- HfTaSe2Te2, sheet, +4% uniaxial strain along a shortest lattice vector, other dimensions held: SevenNet-0 (machine-learned potential) energy relative to the unstrained cell 5.887 meV/atom, uniaxial stress, positive in tension 1.149 N/m
- fcc Au, (001) biaxial strain, ε = +4.5%: SevenNet-0 (machine-learned potential) energy relative to the unstrained cell 7.640 meV/atom, mean in-plane stress, positive in tension 1.460 GPa